Mg15AlTe8Se8(0 1 0) slab in Cm, no. 8 by r²SCAN → surface energy 0.5 J/m²
CrSi2O7 in C2, (001) surface, no spin by r²SCAN (remark: may be polar) → surface energy 1.2 J/m²
NaNdS2(10-14) slab in R-3m, no. 166 by r2SCAN+rVV10 → surface energy 0.6 J/m²
Ca6Sn13Te20(1 0 1) slab in P4/mmm, no. 123 by r2SCAN+rVV10 (remark: perhaps lowered by a distortion) → surface energy 0.4 J/m²
MgAl2Te3Se(0 1 0) slab in Aem2, no. 39 by r2SCAN+rVV10 → surface energy 0.5 J/m²
Sr16Bi7PdSc7HfO48 in P-1, (1-11) surface by r²SCAN (remark: may be polar) → surface energy 1.3 J/m²
LuAgI4(1 1 -1) slab in P2/c, no. 13 by r²SCAN (remark: perhaps lowered by a distortion) → surface energy 0.1 J/m²
Mn2Co3Ni(1 5 0) slab in Cmmm, no. 65 by r²SCAN → surface energy 2.4 J/m²
Na2TaNbTe4(0001) slab in P-6m2, no. 187 by r2SCAN+rVV10 (remark: may be polar) → surface energy 0.7 J/m²
Zr4W3Mo3Re2(0001) slab in P-6m2, no. 187 by r²SCAN → surface energy 3.0 J/m²
Bi8In3IrTa3SbO28(0 1 1) slab in P1, no. 1 by r²SCAN (remark: may be polar) → surface energy 0.8 J/m²
Ge2SiP4(1 0 0) slab in I-42m, no. 121 by r²SCAN → surface energy 0.7 J/m²
FeNi5Ge3(10-12) slab in P63/mcm, no. 193 by r²SCAN → surface energy 1.5 J/m²
NiCrP2S6(0 1 0) slab in P21, no. 4 by r2SCAN+rVV10 → surface energy 0.1 J/m²
K2W2O7 in Cmce, (011) surface by r²SCAN (remark: perhaps lowered by a distortion) → surface energy 0.4 J/m²
GaAl3O6(0 1 0) slab in Pc, no. 7 by r²SCAN → surface energy 2.1 J/m²
InGa3Ge2S2 in C2, (101) surface by r²SCAN → surface energy 0.7 J/m²
T′-lanthanum cuprate(1 0 3) slab in I4/mmm, no. 139 by r2SCAN+U+rVV10 (remark: may be polar) → surface energy 1.3 J/m²
SrPbIn2Ge8N14(1 1 0) slab in P1, no. 1 by r²SCAN → surface energy 1.6 J/m²
CsScRu(CN)6(1 1 0) slab in F-43m, no. 216 by r²SCAN → surface energy 0.8 J/m²
IrSiS(0 1 0) slab in P21/c, no. 14 by r2SCAN+rVV10 → surface energy 1.8 J/m²
Sr6Ga2O8(NH2)F(0 1 1) slab in C2, no. 5 by r²SCAN → surface energy 0.8 J/m²
gamma-calcium metaphosphate(1 1 -1) slab by r²SCAN (remark: may be polar) → surface energy 0.8 J/m²
germanium diiodide(12-30) slab in P63/m, no. 176 by r2SCAN+rVV10 → surface energy 0.2 J/m²